At the PBEsol level, MnFePd (I4mm, tetragonal) (remark: not the ground state) shows a density of 9.025 g/cm³, a mean distance to the nearest neighbour of 2.595 Å, a lattice constant a of 2.739 Å, a lattice constant c of 10.65 Å and a mean distance from the Pd site to its 12 nearest neighbours of 2.682 Å.
At the r2SCAN level, ordered In0.6Ga0.4As (R3m, rhombohedral) shows a density of 5.441 g/cm³, a mean distance to the nearest neighbour of 2.529 Å, a lattice constant a of 4.196 Å, a lattice constant c of 51.55 Å and a mean distance from the As site to its 4 nearest neighbours of 2.574 Å.